r2SCAN run on titanium monosilicide (TiSi) (Pnma, no. 62), (011) cleavage, FeB-type structure, b < c < a setting, cleaved across a 0.62 Å interplanar gap, Si-terminated on both faces (remark: r2SCAN probably overstates the clean faces' magnetism) finished: rigid separation energy (at a rigid opening of 0.15 Å) = 0.123 J/m², rigid separation energy (at a rigid opening of 0.3 Å) = 0.433 J/m², rigid separation energy (at a rigid opening of 0.45 Å) = 0.860 J/m², rigid separation energy (at a rigid opening of 0.6 Å) = 1.344 J/m², rigid separation energy (at a rigid opening of 0.65 Å) = 1.511 J/m², rigid separation energy (at a rigid opening of 0.8 Å) = 2.005 J/m²
r2SCAN run on aluminum nitride (AlN) (P63mc, no. 186), cleavage along a (10-10) plane doped with Ge at Al sites, hexagonal wurtzite, germanium sheet concentration 1.62 atoms per nm² or 1 for every 4 primitive 2D cells, uncharged cell, split between atomic planes spaced 1.79 Å, each surface exposing both Al and N finished: rigid separation energy (at a rigid opening of 0.25 Å) = 0.510 J/m², rigid separation energy (at a rigid opening of 0.45 Å) = 1.252 J/m², rigid separation energy (at a rigid opening of 0.65 Å) = 2.021 J/m², rigid separation energy (at a rigid opening of 0.9 Å) = 2.878 J/m², rigid separation energy (at a rigid opening of 1.4 Å) = 4.074 J/m², rigid separation energy (at a rigid opening of 2.2 Å) = 4.895 J/m²
r2SCAN run on NiGa (Pm-3m), cleavage on the (110) plane, cut between atomic planes 2.03 Å apart, with Ni and Ga outermost on both sides finished: rigid separation energy (at a rigid opening of 0.15 Å) = 0.105 J/m², rigid separation energy (at a rigid opening of 0.3 Å) = 0.351 J/m², rigid separation energy (at a rigid opening of 0.45 Å) = 0.650 J/m², rigid separation energy (at a rigid opening of 0.6 Å) = 0.956 J/m², rigid separation energy (at a rigid opening of 0.8 Å) = 1.332 J/m², rigid separation energy (at a rigid opening of 1.05 Å) = 1.719 J/m²
r2SCAN run on dimolybdenum carbide (Mo2C) (Pbcn, no. 60), (001) cleavage, ζ-Fe2N-type (a < c < b), cleaved within a layer whose atoms are divided between the two surfaces, C termination on both (remark: this cut was chosen for its relaxed work, and a flat one may break fewer bonds) finished: rigid separation energy (at a rigid opening of 0.15 Å) = 0.203 J/m², rigid separation energy (at a rigid opening of 0.3 Å) = 0.705 J/m², rigid separation energy (at a rigid opening of 0.45 Å) = 1.376 J/m², rigid separation energy (at a rigid opening of 0.6 Å) = 2.122 J/m², rigid separation energy (at a rigid opening of 0.8 Å) = 3.124 J/m², rigid separation energy (at a rigid opening of 1.05 Å) = 4.257 J/m²
r2SCAN run on IrAl3 (P63/mmc), cleavage on the (0001) plane, Na3As-type structure, cut between atomic planes 1.24 Å apart, with Al outermost on both sides (remark: r2SCAN probably overstates the clean faces' magnetism) finished: rigid separation energy (at a rigid opening of 0.15 Å) = 0.112 J/m², rigid separation energy (at a rigid opening of 0.3 Å) = 0.371 J/m², rigid separation energy (at a rigid opening of 0.45 Å) = 0.703 J/m², rigid separation energy (at a rigid opening of 0.56 Å) = 0.966 J/m², rigid separation energy (at a rigid opening of 0.6 Å) = 1.063 J/m², rigid separation energy (at a rigid opening of 0.8 Å) = 1.528 J/m²
r2SCAN run on rhodium metal (Rh) (Fm-3m, no. 225), cleavage along a (111) plane doped with S at Rh sites, S coverage 4.0 atoms nm⁻² or 1 per 4 primitive 1×1 cells, no net cell charge, cleavage through a 2.19 Å interlayer gap (remark: r2SCAN probably overstates the clean faces' magnetism) finished: rigid separation energy (at a rigid opening of 0.25 Å) = 0.344 J/m², rigid separation energy (at a rigid opening of 0.45 Å) = 0.851 J/m², rigid separation energy (at a rigid opening of 0.9 Å) = 1.939 J/m², rigid separation energy (at a rigid opening of 1.4 Å) = 2.727 J/m², rigid separation energy (at a rigid opening of 2.2 Å) = 3.291 J/m², rigid separation energy (rigidly separated, far apart) = 3.555 J/m²
r2SCAN run on cobalt disilicide (CoSi2) (Fm-3m, no. 225), cleavage along a (111) plane doped with F at Si sites, CaF2-type structure, F areal density 2.05 nm⁻² or 1 per 4 in-plane primitive cells, neutral supercell, cut between layers spaced 1.53 Å, Si outermost on both faces finished: rigid separation energy (rigidly separated, far apart) = 2.896 J/m²
r2SCAN run on iridium (Ir) (Fm-3m, no. 225), cleavage along a (111) plane doped with Ca at Ir sites, Ca coverage 3.91 atoms nm⁻² or 1 per 4 primitive 1×1 cells, no net cell charge, cleavage through a 2.22 Å interlayer gap finished: rigid separation energy (at a rigid opening of 0.25 Å) = 0.472 J/m², rigid separation energy (at a rigid opening of 0.45 Å) = 1.175 J/m², rigid separation energy (at a rigid opening of 0.65 Å) = 1.901 J/m², rigid separation energy (at a rigid opening of 0.9 Å) = 2.692 J/m², rigid separation energy (at a rigid opening of 1.4 Å) = 3.750 J/m², rigid separation energy (at a rigid opening of 2.2 Å) = 4.458 J/m²
r2SCAN run on Mg (P63/mmc), cleavage on the (01-12) plane, cut between atomic planes 0.63 Å apart finished: rigid separation energy (at a rigid opening of 1.4 Å) = 0.946 J/m², rigid separation energy (at a rigid opening of 1.9 Å) = 1.199 J/m², rigid separation energy (at a rigid opening of 2.6 Å) = 1.400 J/m², rigid separation energy (at a rigid opening of 3.6 Å) = 1.532 J/m², rigid separation energy (rigidly separated, far apart) = 1.604 J/m²
r2SCAN run on TaN (P-6m2), cleavage through a sheet of Re on Ta sites in the (10-10) plane, WC-type structure, 2.95 Re per nm² or 1 per 4 primitive cells of the plane, neutral cell, cut between atomic planes 1.70 Å apart, with N outermost on one side and Ta on the other (remark: r2SCAN probably overstates the clean faces' magnetism) finished: rigid separation energy (at a rigid opening of 0.25 Å) = 0.652 J/m², rigid separation energy (at a rigid opening of 0.45 Å) = 1.578 J/m², rigid separation energy (at a rigid opening of 0.56 Å) = 2.150 J/m², rigid separation energy (at a rigid opening of 0.65 Å) = 2.618 J/m², rigid separation energy (at a rigid opening of 0.9 Å) = 3.763 J/m², rigid separation energy (at a rigid opening of 1.4 Å) = 5.038 J/m²
r2SCAN run on CuBe (Pm-3m, no. 221), (111) cleavage, interlayer spacing 0.77 Å at the cut, Cu termination on one face and Be on the other finished: rigid separation energy (at a rigid opening of 0.15 Å) = 0.131 J/m², rigid separation energy (at a rigid opening of 0.3 Å) = 0.432 J/m², rigid separation energy (at a rigid opening of 0.45 Å) = 0.820 J/m², rigid separation energy (at a rigid opening of 0.6 Å) = 1.245 J/m², rigid separation energy (at a rigid opening of 0.8 Å) = 1.818 J/m², rigid separation energy (at a rigid opening of 1.05 Å) = 2.487 J/m²
r2SCAN run on copper (Cu) (Fm-3m, no. 225), cleavage along a (111) plane doped with Mn at Cu sites, Mn coverage 6.03 atoms nm⁻² or 1 per 3 primitive 1×1 cells, no net cell charge, cleavage through a 2.06 Å interlayer gap finished: rigid separation energy (at a rigid opening of 2.2 Å) = 2.858 J/m², rigid separation energy (rigidly separated, far apart) = 3.124 J/m²
r2SCAN run on molybdenum (Mo) (Im-3m, no. 229), cleavage along a (100) plane doped with Cr at Mo sites, Cr coverage 2.52 atoms nm⁻² or 1 per 4 primitive 1×1 cells, no net cell charge, cleavage through a 1.58 Å interlayer gap (remark: r2SCAN probably overstates the clean faces' magnetism) finished: rigid separation energy (at a rigid opening of 0.25 Å) = 0.409 J/m², rigid separation energy (at a rigid opening of 0.45 Å) = 1.094 J/m², rigid separation energy (at a rigid opening of 0.65 Å) = 1.884 J/m², rigid separation energy (at a rigid opening of 0.9 Å) = 2.865 J/m², rigid separation energy (at a rigid opening of 1.4 Å) = 4.461 J/m², rigid separation energy (rigidly separated, far apart) = 7.035 J/m²
r2SCAN run on ruthenium (Ru) (P63/mmc, no. 194), (11-22) cleavage, cut across the 1.14 Å interlayer gap finished: rigid separation energy (at a rigid opening of 0.15 Å) = 0.205 J/m², rigid separation energy (at a rigid opening of 0.3 Å) = 0.691 J/m², rigid separation energy (at a rigid opening of 0.45 Å) = 1.309 J/m², rigid separation energy (at a rigid opening of 0.54 Å) = 1.702 J/m², rigid separation energy (at a rigid opening of 0.6 Å) = 1.965 J/m², rigid separation energy (at a rigid opening of 0.8 Å) = 2.814 J/m²
r2SCAN run on molybdenum disilicide (MoSi2) (I4/mmm, no. 139), cleavage along a (001) plane doped with N at Si sites, C11b-type structure, N coverage 2.44 nm⁻² (1 per 4 in-plane primitive cells), neutral supercell, cut across a 1.33 Å interplanar gap, both faces Si-terminated finished: rigid separation energy (at a rigid opening of 2.2 Å) = 3.761 J/m², rigid separation energy (rigidly separated, far apart) = 4.048 J/m²
r2SCAN run on silicon (Si) (Fd-3m, no. 227), cleavage along a (111) plane doped with P at Si sites, P coverage 3.9 atoms nm⁻² or 1 per 2 primitive 1×1 cells, no net cell charge, cleavage through a 2.36 Å interlayer gap finished: rigid separation energy (at a rigid opening of 0.25 Å) = 0.246 J/m², rigid separation energy (at a rigid opening of 0.39 Å) = 0.483 J/m², rigid separation energy (at a rigid opening of 0.45 Å) = 0.588 J/m², rigid separation energy (at a rigid opening of 0.65 Å) = 0.910 J/m², rigid separation energy (at a rigid opening of 0.9 Å) = 1.239 J/m², rigid separation energy (at a rigid opening of 1.4 Å) = 1.737 J/m²